Simulation summary

Formula & Space group & Functional & C_abs/V of a small sphere in water (400–700 nm) [μm²/μm³] & C_abs/V of a small sphere in water (700–1350 nm) [μm²/μm³] \\
\hline
RuLaSiN & P4/nmm & r2SCAN meta-GGA & 13 & 12 \\
Y2Sc3Ru2 & C2/m & r2SCAN meta-GGA & 13 & 5.7 \\
AgSr2Te3 & Cmcm & r²SCAN+rVV10 & 2.2 & 16 \\
HfTiNb & C2/m & r2SCAN meta-GGA & 15 & 4.4 \\
CuCaSb & P63/mmc & r2SCAN meta-GGA & 13 & 0.31 \\
Mg2Rh3Al5 & C2/c & r2SCAN meta-GGA & 17 & 5.4 \\
MgAg5 & Amm2 & r2SCAN meta-GGA & 21 & 1.3 \\
InGe2SbTe5 & P3m1 & r²SCAN+rVV10 & 8.2 & 3.1 \\